GGA-PBE gives Nb<sub>2</sub>BAs [No. 194] a density of states within about 0.2 eV of the Fermi level of 0.300 states/eV per atom.